Simulation summary

formula; symmetry; case; theory; remark; result
γ-zirconium monohydride(101) slab; -; 10.9 Å film; PBE; -; electronic density of states near the Fermi level (within about 0.2 eV) 0.761 states/eV per atom
rhombohedral NiSi4Ti(11-20) slab; R-3m; 3.6 Å film; vdW-DF-cx; -; electronic density of states near the Fermi level (within about 0.2 eV) 0.482 states/eV per atom
Co3Al4; C2/m; (110) surface, 10.9 Å film; WC; -; electronic density of states near the Fermi level (within about 0.2 eV) 0.981 states/eV per atom
ThRu2Ge2; I4/mmm; (100) surface, 6.4 Å film; r²SCAN; -; electronic density of states near the Fermi level (within about 0.2 eV) 0.774 states/eV per atom
hcp strontium; P63/mmc; -; r²SCAN; -; "electronic density of states near the Fermi level (within about 0.2 eV) 1.343 states/eV per atom; average v_F 3.190 10⁵ m/s"
tetragonal AsCaFe2P(100) slab; I4mm; 7.7 Å film; PBE; doubtful; electronic density of states near the Fermi level (within about 0.2 eV) 0.875 states/eV per atom
tetragonal PtYZn(110) slab; I4mm; 7.5 Å film; revPBE; -; electronic density of states near the Fermi level (within about 0.2 eV) 0.530 states/eV per atom
Hf2Pd; -; (100)-cut slab, about 8 Å thick, with Ag for the outermost Pd; r2SCAN+D3(BJ); -; electronic density of states near the Fermi level (within about 0.2 eV) 0.911 states/eV per atom
trigonal HfN3Zr2(10-10) slab; P-3m1; 5.6 Å film; WC; -; electronic density of states near the Fermi level (within about 0.2 eV) 0.477 states/eV per atom
alpha-tungsten silicide(001) slab; -; 15.6 Å film; PBE; -; electronic density of states near the Fermi level (within about 0.2 eV) 0.369 states/eV per atom
orthorhombic Co2Ge3Hf3(001) slab; Cmcm; 6.6 Å film; PBEsol; -; electronic density of states near the Fermi level (within about 0.2 eV) 0.968 states/eV per atom
VNbN2; Cmc21; (110) surface, 3.9 Å film; r2SCAN+SOC; -; electronic density of states near the Fermi level (within about 0.2 eV) 0.805 states/eV per atom
In2SbBi; P4mm; sheet, 2 layers; vdW-DF-cx; doubtful; electronic density of states near the Fermi level (within about 0.2 eV) 0.268 states/eV per atom
sodium hyperoxide (NaO2); -; (010)-cut slab, about 8 Å thick, with N for the outermost O; optB86b-vdW; -; electronic density of states near the Fermi level (within about 0.2 eV) 1.042 states/eV per atom
cubic HgPt3(111) slab; Pm-3m; 9.3 Å film; r2SCAN+rVV10; -; electronic density of states near the Fermi level (within about 0.2 eV) 1.019 states/eV per atom
orthorhombic NiPtRu2(110) slab; Pmmm; 6.5 Å film; r²SCAN; -; electronic density of states near the Fermi level (within about 0.2 eV) 1.370 states/eV per atom